Computed values

Crystal & Space group & Case & Theory & Remark & Result \\
\hline
lone K atom on free-standing graphene with a N–O alternately co-doped double vacancy (4 rim atoms substituted) & - & - & HSE06+rVV10 on r²SCAN+rVV10 geometries & the same calculation in r2SCAN+rVV10 missed its lab check & binding energy (at its deepest site, against the free atom, positive if bound) 2.62 eV; energy relative to an adatom on the pristine sheet (at its deepest site) -1.28 eV \\
polar tetragonal (P4mm) PbTiO3(001) slab between the (001) faces of two short-circuited chromium electrodes & - & 17 cation planes thick, ending in TiO2, bcc Cr strained to fit the film, abrupt single-domain model, at the interface that the polarization points away from & r²SCAN+rVV10 & not checked against measurements & distance from the film's outermost cations to the electrode's first plane 2.19 Å; buckling of the electrode's first plane 0.00 Å; Bader charge of the nearer half of the electrode 3.96 e/nm²; mean Bader charge of the film's outermost O -1.23 e; greatest height of the film's O beyond its outermost cations 0.32 Å \\
acid dissociation [Ni(C2H5O7P2)(H2O)4]⁻ ⇌ [Ni(C2H4O7P2)(H2O)4]²⁻ + H⁺ in aqueous solution & - & ligand, in any protonation state: 1-hydroxyethane-1,1-diphosphonate & PBE0-D3(BJ)/SMD//B3LYP-D4 with no outer waters and a literature proton hydration energy & the same calculation in ωB97M-V/SMD missed its lab check; the method's mean absolute error on like measurements is 4.1 log units & pKa at 25 °C 11.1 \\
elementary step CH3NH* + * → CH2NH* + H* on Mo(111) & - & - & RPBE//rev-vdW-DF2 & - & activation barrier from the adsorbed reactant 0.77 eV \\
a-Si3N4 with an areal density of 4.3 per nm² for NH2 and 4.3 per nm² for NH & - & reaction [C5H7O2]* + WCl5 → Cl* + [C5H7O2]WCl4 at a full inhibitor layer of acetylacetone (enol) (bound by Hacac + NH2* → C5H7O2* + NH3; 3.4 per nm²), 1.16 nm² cell & optB88-vdW//r²SCAN+rVV10 & not checked against measurements; a higher saddle may lie on the way; from a constrained structure, not a true saddle; its edge-sharing tetrahedra may be unusually reactive; one patch of a glass that a learned potential made; the slab has a lower form & transition-state energy (relative to the separated reactants) 2.34 eV; activation barrier (from the adsorbed state) 4.09 eV \\
α-cristobalite SiO2(101) surface with 4.9 single silanol groups per nm² & - & band of the rock of CH2 bonded to C and Si (mixed with the antisymmetric Si-O stretch of O bonded to C and Si; the higher in wavenumber of 2 such; one mode per cell) at the reacting site after the step O-H* + Si(nPr)(OMe)3 → O-Si(nPr)(OMe)2* + MeOH, 1.6 nm² cell & r²SCAN+rVV10 & the product may have lower forms & share of the named motion in the band 24 % \\
La3Pt2 & R-3 & r2SCAN structure & r²SCAN + Boltzmann transport with a constant mean free path & this method missed its lab check; the mean Hall coefficient's sign depends on the scattering that is assumed; the bands' parts of the mean Hall coefficient nearly cancel, so unequal scattering could change even its sign & ordinary weak-field Hall coefficient at 295 K (negative if electron-like) (field along a) -1.95 ×10⁻¹⁰ m³/C; ordinary weak-field Hall coefficient at 295 K (negative if electron-like) (field along c) 2.42 ×10⁻¹⁰ m³/C; ordinary weak-field Hall coefficient at 295 K (negative if electron-like) (averaged over directions) -0.497 ×10⁻¹⁰ m³/C \\
gas-phase reaction Ga(OMe)3 → GaH(OMe)2 + HCHO & - & - & transition-state theory on ωB97M(2)//PBE0-D3(BJ) & not checked against measurements & log10 of the high-pressure rate constant in s⁻¹ (200 °C) -6.5; log10 of the high-pressure rate constant in s⁻¹ (300 °C) -3.0; log10 of the high-pressure rate constant in s⁻¹ (400 °C) -0.5 \\
orthorhombic Ni3Sb & - & with the a axis shorter than b & PBEsol + Boltzmann transport & the same calculation in r2SCAN missed its lab check & phonon-limited resistivity at 673 K (along a) 20.0 μΩ cm; phonon-limited resistivity at 673 K (along b) 35.3 μΩ cm; phonon-limited resistivity at 673 K (along c) 27.1 μΩ cm; phonon-limited resistivity at 673 K (averaged over directions) 26.1 μΩ cm \\
amorphous In-Ga-Zn oxide (In:Ga:Zn = 1:3:2) & - & O atom (neighbours Ga at 1.84 Å (which has 4 O), In at 2.10 Å (5 O), Zn at 2.13 Å (4 O); 2.56 Å from the defect) at interstitial H (charge 0; as H on metal; nearest metals Zn at 1.9 Å, Zn at 2.5 Å, Ga at 2.5 Å, Zn at 2.7 Å and Ga at 3.0 Å) & DFT (r2SCAN) & a learned potential made the glass; the structure isn't a minimum in HSE06; this form is never the stable one in HSE06 & net s spin on the atom (in its PAW sphere) 0.004 electrons; net p spin on the atom (in its PAW sphere) 0.062 electrons \\
La5PPb3 & P6_3/mcm & r2SCAN structure & DFT (PBEsol) & its Fermi surface is small, so slight doping could change this greatly & mean Fermi velocity 1.83 ×10⁵ m/s \\
the reactant complex of the gas-phase reaction Hf(CH3)2Cp2 + Si(O)(OSiH3)2 → Hf(OSi(CH3)(OSiH3)2)(CH3)Cp2 & - & singlet; second reactant: a molecular model of a silanone, which is an Si=O; surface modeled: silica & PBE0-D3(BJ)//ωB97X-D3(BJ) & not checked against measurements & enthalpy at 298 K relative to the separated reactants -102.0 kJ/mol \\
GaNi2 & P6_3/mmc & r2SCAN structure & HSE06 + Boltzmann transport with a constant relaxation time & the same calculation in r2SCAN missed its lab check on Hall coefficients for a constant mean free path; the lattice has imaginary phonons at 295 K in one or more functionals; a component's sign depends on the scattering that is assumed; so anisotropic that a polycrystal's value can lie far from the mean & ordinary weak-field Hall coefficient at 295 K (negative if electron-like) (field along a) -0.227 ×10⁻¹⁰ m³/C; ordinary weak-field Hall coefficient at 295 K (negative if electron-like) (field along c) 1.92 ×10⁻¹⁰ m³/C; ordinary weak-field Hall coefficient at 295 K (negative if electron-like) (averaged over directions) 0.489 ×10⁻¹⁰ m³/C \\
(010)-oriented 180° domain boundary in polar orthorhombic Hf0.500Zr0.500O2, space group Pca2_1 & - & with the tetragonal pattern kept and the polar layers in register, one random arrangement of 216 sites & r²SCAN+rVV10 & - & lattice constant a (of a single domain) 5.251 Å; lattice constant b (of a single domain) 5.039 Å; lattice constant c (of a single domain) 5.063 Å \\
amorphous InGaZnO4 & - & O atom (bonded to 2 In, 1 Ga and 1 Zn; 3.69 Å from the defect) at an O vacancy (charge 0; the missing O was bonded to 2 In and 1 Ga; nearest metals In at 1.4 Å, Ga at 1.7 Å, In at 2.2 Å, Ga at 3.7 Å and Ga at 3.7 Å) & LAK on r²SCAN geometries & such values missed their lab check; a learned potential made the glass & quadrupole coupling C_Q of ¹⁷O 2.76 MHz \\
the aqueous cleavage of the Si-Ge bond of Si(SiH3)2(OH)-GeH3 (a cluster model of SiGe) by HF & - & 3 further explicit waters, etchant at 1 mol/L, associative path & LC-ωPBE-D3(BJ)/SMD//B3LYP-D4 & this method missed its lab check; the change with temperature is unreliable; ωB97M-V's barriers for Ge and SiGe are far above those from measured etch rates & log10 of the Eyring rate per bond in s⁻¹ (80 °C, 1 mol/L of etchant) -2.4 \\
the gas-phase reaction Sr(nacnac)2 → Sr(nacnac) + nacnac & - & nacnac: N,N'-dimethyl-2,4-pentanediiminato & r²SCAN-D4//PBE0-D3(BJ) & not checked against measurements & bond dissociation enthalpy at 298 K 369.8 kJ/mol \\
adsorbate-free Pt (111) facet & - & C atom (in C9H9O3Ru; bonded to 3 C and Ru; one of 2 alike) of the adsorbed product of the step Ru(dmbd)(CO)3 → C9H9O3Ru* + H* (Ru(dmbd)(CO)3 dissociates at a C-H bond of one of the diene's methyls; dmbd = 2,3-dimethylbutadiene), coverage 0.94 per nm² & PBEsol ΔSCF on r²SCAN+rVV10 geometries & not checked against measurements; the program warned about the relaxation's electronic state; the product may have lower forms & core-level C 1s binding-energy shift (relative to C bonded to 3 C and Ru in gaseous Ru(dmbd)(CO)3, after adding the adsorbate-free surface's work function) -0.85 eV \\
OH-terminated amorphous HfO2 (6.7 OH nm⁻²) & - & reaction [C2H5S]* + Hf(NMe2)4 → NMe2* + [C2H5S]Hf(NMe2)3 (Hf(NMe2)4 = tetrakis(dimethylamido)hafnium) at a full inhibitor layer of ethanethiol (bound by EtSH + OH* → C2H5S* + H2O; 3.3 per nm²), less one molecule per cell,, 1.19 nm² cell & rev-vdW-DF2//r²SCAN+rVV10 & not checked against measurements; one patch of a glass that a learned potential made; the separated products may be too high & reaction energy (from the separated reactants to the separated products) 0.30 eV \\
gas-phase reaction MoO2Br2 + C6H5OH → MoO(OC6H5)(OH)Br2 & - & second reactant: a molecular model of a phenolic hydroxyl; surface modeled: an oxidised carbon mask, or a resist & PBE0-D3(BJ)//ωB97X-D3(BJ) & not checked against measurements & reaction enthalpy at 298 K -28.9 kJ/mol \\
CH2 adsorbed on the Ir(111) surface precovered with 7.8 × 10^14 CO/cm² & - & 1.03 nm² cell & r²SCAN+rVV10//rev-vdW-DF2 & the same calculation in rev-vdW-DF2 missed its lab check on clean surfaces; the layer rearranges into a higher form than its reference, and a lower one may exist; an adsorbed state may be short-lived & change in adsorption energy from the clean surface (positive if weaker) 0.38 eV \\
wurtzite Al0.67Sc0.33N co-doped with Mg (4.17% of cation sites) and Ti (4.17% of cation sites) & - & stress-free, one quasi-random Al28Sc16Ti2Mg2N48 cell, single domain & DFT (LDA) & not checked against measurements & elastic constant C11 299 GPa; elastic constant C12 160 GPa; elastic constant C13 143 GPa; elastic constant C33 160 GPa; elastic constant C44 102 GPa \\
hydrolysis of the Si–O bond in the SiO2 cluster model Si(OH)2F-OSi(OH)3 by H2O in aqueous solution & - & 3 further explicit waters, in pure water, associative path & r²SCAN-D4/SMD//B3LYP-D4 & this method missed its lab check & Gibbs energy of the reactant complex relative to the separated reactants (25 °C) -7.3 kJ/mol; Gibbs energy of the first transition state relative to the separated reactants (Si-O forms, 25 °C) 28.8 kJ/mol; Gibbs energy of the first intermediate relative to the separated reactants (adduct, 25 °C) 23.3 kJ/mol; Gibbs energy of the second intermediate relative to the separated reactants (adduct, 25 °C) 37.8 kJ/mol; Gibbs energy of the third intermediate relative to the separated reactants (adduct, 25 °C) 40.6 kJ/mol; Gibbs energy of the fourth transition state relative to the separated reactants (Si-O breaks, 25 °C) 45.1 kJ/mol \\
Be–Ne pair (neutral atoms, isolated) & - & lowest electronic state found, head-on collision, by centre-of-mass energy & scalar-relativistic CCSD(T) & not checked against measurements & distance of closest approach (at 1000 eV) 0.1995 Å; distance of closest approach (at 3000 eV) 0.1052 Å \\
Ni(H2PO2)(H2O)5⁺ (aq) & - & octahedral, triplet, ligand bound by 1 O; ligand, in any protonation state: hypophosphite & ωB97M-V/SMD//B3LYP-D4 with no outer waters & - & HOMO energy -10.324 eV; LUMO energy (may be a diffuse state) 0.505 eV; continuum solvation energy -357.5 kJ/mol; dipole moment (about the center of mass) 14.49 D \\
aqueous oxidation of the Si-H bond of Si(OSiH3)3-H (a cluster model of silicon's native oxide) by HOCl & - & 3 further explicit waters, etchant at 1 mol/L, multistep oxidation & ωB97M-V/SMD//B3LYP-D4 & this method missed its lab check & gas-phase electronic part of the Gibbs energy barrier at 25 °C 107.6 kJ/mol; continuum solvation part of the Gibbs energy barrier at 25 °C -46.7 kJ/mol; zero-point part of the Gibbs energy barrier at 25 °C 1.9 kJ/mol; thermal enthalpy part of the Gibbs energy barrier at 25 °C -3.1 kJ/mol; entropic (-TΔS) part of the Gibbs energy barrier at 25 °C 64.1 kJ/mol \\
Ga(NMe2)3 adsorbed on hydroxylated β-Ga2O3(010), with 5.8 terminal OH and 5.8 bridging OH per nm² & - & coverage 0.73 per nm², reacted: GaC6H19N3 (with H from the surface, on Ga and O) & rev-vdW-DF2//r²SCAN+rVV10 & not checked against measurements; counts from the monomer, though the vapour can be largely dimers; other products may be lower & reactive adsorption energy from the gas (negative if exothermic) -2.32 eV \\
gas-phase dissociation InMe(iBu)⁻ → In(iBu)⁻ + CH3 & - & - & ωB97M-V//ωB97X-D3(BJ) & not checked against measurements & dissociation energy at 0 K 2.29 eV \\
cleavage of the Ga-O bond in Ga(OH)2(H2O)-OSi(OH)3 (a model cluster for Ga silicate) by aqueous HCl & - & 3 further explicit waters, etchant at 1 mol/L, its parts already together, a path on which the metal first binds the new group & r²SCAN-D4/SMD//B3LYP-D4 & this method missed its lab check; the metal has fewer neighbors than in many solids, so may react far more easily than its film; the metal may hold too few waters; ωB97M-V's barriers on metals are below measured ones; forms with a further bridge, which can be much lower, were left out & Gibbs energy barrier at 25 °C (largest rise from the reactants or any minimum reached first) 30.4 kJ/mol; log10 of the Eyring rate per bond in s⁻¹ (25 °C, 1 mol/L of preassociated etchant) 7.5 \\
interstitial H in a non-crystalline In-Ga-Zn mixed oxide (In:Ga:Zn = 5:1:3 by moles of metal) & - & mean over sites & DFT (r2SCAN) & a learned potential made the glass; not checked against measurements; the RPA puts such levels lower in energy & transition level below conduction band (+1/-1, counting only the hydride at -1) -1.35 eV \\
otherwise uncovered (10-10) GaN at a lateral lattice strain of −3.0% & - & reaction H* + H* → H2(g) (recombinative desorption) at two bonded surface atoms (Ga-H and N-H), 1.24 nm² cell & transition-state theory on r²SCAN+rVV10 & this method missed its lab check on barriers & log10 of the rate constant of crossing the barrier in s⁻¹ (700 °C) 0.7; log10 of the rate constant of crossing the barrier in s⁻¹ (900 °C) 2.9; log10 of the rate constant of crossing the barrier in s⁻¹ (1100 °C) 4.5 \\
the gas-phase oxidative addition PtCl2(CO)2 + CH3OH → PtH(CH3O)Cl2(CO)2 & - & - & ωB97X-D3(BJ) & - & reaction entropy at 298 K and 1 bar -151.1 J/(mol K); zero-point contribution to the reaction enthalpy -1.4 kJ/mol \\